First-principles data

the reaction SiF3CH3* → CH3* + SiF3* on Si-terminated NiSi2(111) was studied in rev-vdW-DF2, where its length of the breaking C-Si bond in the transition state equals 2.19 Å, its imaginary frequency of the transition state (magnitude, rigid slab) equals 402 cm-1, its Bader charge on the adsorbate in the transition state (net) equals -0.28 e and its E_ZPE(TS) − E_ZPE(IS) equals -0.05 eV. interstitial F in a stack of monoclinic ZrO2(010) sandwiched between TiN(001) electrodes (1.9 Å from the outermost atomic plane of the electrode at interface 1, 9.2×10¹³ cm⁻²) was studied in HSE06 (remark: one site in one model; the defect moves or rebonds away from this site; only its sign was checked against measurements), where its electron barrier shift (positive for an increase in effective work function) equals 0.09 eV. The reaction Al-O + H2O → Al-OH + H-O of one molecule with one Al-O bond in MgAl2O4 in the amorphous state (attack on the Al of one AlO4 unit, at a 1.75 Å bond selected for a low-lying product, leaving O shared by 2 Al and 1 Mg at 96° and 132° to that bond) was studied in r2SCAN+rVV10 (remark: this method missed its lab check on reaction energies; a learned potential made the glass; other bonds change too; the search is unsure in glasses with a metal; the molecule falls apart with no barrier; the attacked bond doesn't fully break; includes a lasting rearrangement of the glass), where its reaction free energy (25 °C, 1 bar of each gas) equals -0.66 eV, its reaction free energy (400 °C, 1 bar of each gas) equals 0.00 eV and its reaction free energy (900 °C, 1 bar of each gas) equals 0.83 eV. Within ωB97M-V/C-PCM//B3LYP-D4, the aqueous scission of the yttrium–oxygen bond in Y(OH)F(H2O)-OY(OH)2(H2O) (a molecular model for Y2O3) by HF in the presence of H3O⁺ (reactants plus 3 explicit H2O, preformed etchant complex conc. 1 M, incoming group attaches to the metal first) (remark: this method missed its lab check; in ωB97M-V/SMD it lies below a neighboring minimum, so is no barrier from that side; includes the metal's uptake of water; the metal may hold too few waters; forms with a further bridge, which can be much lower, were left out) is found to have a ΔG of TS2 vs. separated reactants (Y–O cleavage, 25 °C) of -233.1 kJ mol⁻¹. Within r2SCAN+rVV10, MoCl5 adsorbed on a full inhibitor layer of ethanol (bound by EtOH → C2H5O* + ½ H2; 6.7 per nm²) on clean (110) facet of W (surface cell area 1.48 nm²) (remark: not checked against measurements; the adsorbed precursor is ionized, so this holds only at about one per cell) is found to have an energy of molecular adsorption, with negative values meaning bound of -2.15 eV. a free pair of neutral cobalt and strontium atoms (lowest potential curve found, separated-atom asymptote set to zero) was studied in scalar-relativistic MP2 (remark: not checked against measurements; less sure, as one determinant describes the pair poorly), where its pair potential V(r) at r = 2 Å equals 0.370 eV. tetragonal (P42/nmc) ZrO2 with Ge on 6.25% of the cation sites (clamped to the polar phase's (001) plane at +3% biaxial strain, in its own lowest orientation, one quasi-random Zr30Ge2O64 cell) was studied in r2SCAN+rVV10 (remark: the tetragonal cell is distorted, and is tetragonal only on average), where its mass density ρ equals 5.708 g/cc and its ω_eff of the polar phonons equals 346 cm-1. Within r2SCAN+rVV10, the etch step (*Si)2(*SiH)SiH + H2O(g) + H2O(g) → (*Si)(*SiH)SiH(OH) + *SiH + H2O(g) (H2O breaking the Si-Si back bond, with a second H2O as the proton's relay) on silicon (100)-(2×1) with a single hydrogen on each dimer atom (1.18 nm² supercell) is found to have a d_Si-O (new bond, product) of 1.66 Å and a d_Si-H (new bond, product) of 1.48 Å. Within B3LYP-D4/C-PCM with no outer waters, the uncharged aqueous species [Si(C2HO4)(OH)3(H2O)] (trigonal bipyramidal, singlet, ligand bound by 1 carboxyl O, protonated at carboxyl O; ligand, in any protonation state: oxalate) is found to have a distance from the Si center to the coordinated carboxyl oxygen of 1.807 Å, a Si–O_OH distance of 1.645 Å and a r(Si–O_water) of 2.000 Å. Within ωB97M-V/SMD//B3LYP-D4, the first transition state in the aqueous cleavage of the Si-O bond of Si(OH)2-O in the ring Si(OH)2O(Si(OH)2O)3 (a cluster model of SiO2) by acid hydrolysis with H3O⁺ (3 further explicit waters, etchant at 1 mol/L, associative path; at this point: Si-O forms) is found to have a Si-O Wiberg bond order (bond to the leaving group) of 0.65, a central Si atomic charge (IAO) of 1.92 e, a q_IAO(leaving O) of -1.02 e and a WBI of the forming Si–O bond of 0.21. A pair made of Si incorporated on the Ga sublattice and F in an interstitial position in InGaZnO4 (P2/m) (Ga/Zn order: rows, net charge: +1, spin: 1/2, symmetry: ~C1) was studied in DD-PBE0 on HSE06 geometries (remark: a lower, rearranged state exists), where its net unpaired spin on all fluorine atoms combined equals 0.03 electrons, its net unpaired spin on all gallium atoms combined equals -0.01 electrons, its net unpaired spin on all indium atoms combined equals 0.00 electrons, its net unpaired spin on all oxygen atoms combined equals 0.97 electrons, its net unpaired spin on all silicon atoms combined equals 0.00 electrons and its net unpaired spin on all zinc atoms combined equals 0.01 electrons. Al-doped Si (Fd-3m, 3.12 at.% substitutional Al, 1.5×10²¹ cm⁻³) (neutral dopants in a periodic supercell, undoped r2SCAN lattice parameters, without SOC) was studied in TASK on r2SCAN geometries (remark: the same calculation in HSE06 missed its lab check), where its theoretical bandgap shift upon doping, measured between the host-like band edges equals -0.106 eV. Within B2GP-PLYP-D3(BJ)//ωB97X-D3(BJ), gaseous ReS3 (name: rhenium trisulfide) (remark: not checked against measurements; spin-contaminated) is found to have an ionisation energy (vertical) of 9.58 eV, an adiabatic ionisation energy of 8.69 eV, a vertical EA of 3.25 eV, an EA_ad of 3.45 eV and a VDE of the anion of 3.60 eV. the aqueous half-reaction [MoO2Cl2(OH)]²⁻ + H2O + H⁺ + e⁻ ⇌ [MoCl2(OH)4]²⁻ was studied in ωB97M-V/SMD//B3LYP-D4 with 12 explicit outer waters (remark: the method's mean absolute error on like measurements is 0.19 V), where its standard half-cell reduction potential versus SHE equals 0.17 V. RuH2(CO)3 → RuH2(CO)2 + CO (gas phase) was studied in B2GP-PLYP-D3(BJ)//ωB97X-D3(BJ) (remark: not checked against measurements), where its bond dissociation energy at 0 K equals 1.71 eV. Within PBEsol, rutile TiO2 ((100) film strained 50% of the way to the lattice of RhO2, space group Pnn2, the ideal rutile cell's axes) (remark: the same calculation in r2SCAN+rVV10 missed its lab check; functionals disagree on whether it's polar; the cell is polar, so this may be a frozen ferroelectric's response; r2SCAN+rVV10 missed a lab check of how strain shifts anatase's soft mode; undoped rutile TiO2 comes out much too soft) is found to have a soft TO mode frequency for E ∥ a of 127 cm-1, a frequency of the soft mode polarized along b of 135 cm-1, a soft-mode frequency along the c axis of 151 cm-1, a fraction of the a-axis ionic permittivity due to the soft mode of 0.98, a Δε_soft/ε_ion along b of 0.97 and a ratio of the soft-mode dielectric strength to the ionic permittivity along c of 0.99. a polar o-phase (Pca21) ZrO2 (011) film with 8 layers of metal ions and vacuum on both sides (polar c axis, OH⁻ groups added to the positive face and H⁺ ions to the negative face, 2 of each per 38 Å² surface cell) was studied in r2SCAN on r2SCAN+rVV10 geometries (remark: not checked against measurements; includes the effect of the field from its faces' net charge), where its surface excess energy per unit area relative to the parent crystal and gaseous H2O at 0 K, averaged over both sides equals 0.977 J/m² and its energy with respect to the bulk monoclinic (P21/c) phase and isolated H2O at 0 K equals 338.5 meV per cation. The reaction N-AlMe(OiPr)* + N → N-Al(OiPr)(CH2)* + NH (hydrogen abstraction by a radical; following N-H* + AlMe2(OiPr) → N-AlMe(OiPr)* + CH4; the grafted Al is bonded to one N and one NH2 of the surface) on AlN(10-10), with one NH2 on each top Al and one H on each top N (0.93 nm² cell) was studied in HSE06-D3(BJ)//r2SCAN+rVV10, where its slab LUMO energy relative to vacuum after the reaction step (any gaseous product removed) equals -2.20 eV. Within r2SCAN-D4//ωB97X-D3(BJ), the gas-phase reaction Si(OCH3)3(CH2CH2CH3) + SiH3OH → Si(OCH3)2(OSiH3)(CH2CH2CH3) + CH3OH (second reactant: a molecular model of a lone silanol, in its smallest model; surface modeled: silica) (remark: not checked against measurements) is found to have a H(TS) − H(separated reactants) at 298 K on the singlet (S = 0) surface of 64.0 kJ mol⁻¹. Within HSE06 + Boltzmann transport with a constant mean free path, TaNi3 (P21/m) (r2SCAN structure, axes a < b < c) (remark: not checked against measurements) is found to have a three-axis average of the transverse orbital MR at a field-mean free path product of 100 T nm of 1.2 %, a three-axis average of the transverse orbital MR at a field-mean free path product of 1000 T nm of 42 %, a three-axis-averaged longitudinal orbital magnetoresistance at Bλ = 100 T·nm of 0.56 % and a three-axis-averaged longitudinal orbital magnetoresistance at Bλ = 1000 T·nm of 15 %. Within RPBE on rescaled r2SCAN geometries, O in an interstitial position in Ti (P63/mmc) (preferred site, O with 6 Ti nearest neighbors, H2O as O source and H2 as by-product) (remark: the same calculation in r2SCAN missed its lab check on heats of solution) is found to have a solution energy without ZPE correction of -2.72 eV and a solution energy E_sol with r²SCAN ZPE of -2.93 eV. Within ωB97M-V without VV10//ωB97X-D3(BJ), gaseous TaF5(OMe2) (name: (dimethyl ether)pentafluorotantalum) is found to have a total dipole moment of 5.35 D. Within transition-state theory on ωB97M-V//r2SCAN+rVV10, the reaction O-H* + Hf(NEtMe)4 → O-Hf(NEtMe)3* + HNEtMe (Hf(NEtMe)4 = tetrakis(ethylmethylamido)hafnium) at a full inhibitor layer of butylphosphonic acid (bound by BuPO3H2 + OH* → PC4H10O3* + H2O; 3.4 per nm²) on amorphous SiO2 with 4.1 OH per 100 Å² of surface (1.45 nm² surface unit cell, gas-phase pressure of 10 Pa) (remark: not checked against measurements; from a constrained structure, not a true saddle; one patch of a glass that a learned potential made; the slab has a lower form; with estimated vibrations) is found to have a log k (base 10, k in s⁻¹) for the surface reaction from the adsorbed state at 250 °C of -37.9. Within ωB97M-V//ωB97X-D3(BJ), the gas-phase dissociative electron attachment e⁻ + BCl3(OMe2) → BCl2(OMe2) + Cl⁻ (remark: not checked against measurements) is found to have an E_th (thermochemical, 0 K) of 1.47 eV. Within TASK on r2SCAN+rVV10 geometries, a parallel-plate capacitor of wurtzite-type Al0.67Sc0.33N(0001) with both Pt(111) plates grounded (8 cation planes thick, ordered alloy with zigzag chains of the rarer cation, fcc Pt strained to fit the film, abrupt single-domain model, with Al in place of all the outermost cations at its top interface) (remark: not checked against measurements; such voltages were far off in lab checks, mostly with the wrong sign) is found to have a built-in potential V_bi (n-type Schottky barrier at the top electrode minus that at the bottom, at D = 0) of -0.01 V. An ordered monolayer of the thiol C6H6S (R-SH → RS* + H*, R = phenyl, H* on a surface anion) on adsorbate-free Cu2O(111) (3-molecule cell, 4.84 molecules/nm²) was studied in optB88-vdW on rev-vdW-DF2 geometries (remark: this kind of calculation missed its lab check; such changes were mostly too negative; a non-stoichiometric surface may be more stable; the molecules pull a cation off the surface, and may etch it), where its change in work function after coating, taken as the vacuum-level step with band bending neglected equals -1.44 eV. NH on hydroxylated α-Al2O3(0001) with 15.3 bridging OH per nm² (coverage 0.73 per nm², reacted: NH2 (with H from the surface, on O)) was studied in RPBE-D3//r2SCAN+rVV10 (remark: not checked against measurements; other products may be lower), where its reaction energy for chemisorption from the gas, with reaction at the surface (negative = exothermic) equals -2.09 eV. Within r2SCAN+rVV10//rev-vdW-DF2, the decomposition of chemisorbed or physisorbed NH2 to surface-bound NH and H on Al/Ir-terminated IrAl(110) (remark: the same calculation in rev-vdW-DF2 missed its lab check) is found to have a forward activation barrier from the adsorbed reactant of 1.04 eV. Within ωB97M-V//PBE0-D3(BJ), the gas-phase reaction MgCp2(PH3) → MgCp2 + PH3 (remark: not checked against measurements; a ligand is only loosely held) is found to have a bond dissociation enthalpy at 298 K of 6.5 kJ mol⁻¹, a free energy change ΔG for the reaction at 298 K, 1 bar of -18 kJ mol⁻¹, a free energy change ΔG for the reaction at 500 K, 1 bar of -39 kJ mol⁻¹ and a free energy change ΔG for the reaction at 700 K, 1 bar of -59 kJ mol⁻¹. Within HISS, substitutional N at the O site in amorphous Ga2O3 (on a threefold-coordinated O site with Ga neighbors at 1.81, 1.87 and 1.92 Å in the pristine host) (remark: a learned potential made the glass; not checked against measurements, and a related check on crystals missed; one site in one model) is found to have an O vacancy filling energy relative to ½N2 (q = 0 empty, q = -1 filled, E_F at the CBM, negative if exothermic) of -1.71 eV and an O vacancy filling energy relative to ½N2 (q = +2 empty, q = -1 filled, E_F at the CBM, negative if exothermic) of -3.42 eV. gaseous Sb(NMe2) was studied in PBE0-D3(BJ) (remark: a ground state's spin is unsure), where its total dipole moment equals 1.06 D, its energy of the highest occupied molecular orbital equals -4.98 eV, its theoretical ε_LUMO − ε_HOMO equals 2.49 eV, its E_ZPVE equals 212.2 kJ mol⁻¹, its standard entropy S° at 298 K equals 341 J/(mol K) and its harmonic wavenumber of the most intense infrared absorption equals 2974 cm-1. Within r2SCAN, the asymmetric 51° grain boundary (7 -1 2)/(5 -3 -2) in FeB-type TiSi (remark: not checked against measurements; a lower structure may exist) is found to have a GBE of 1.58 J/m².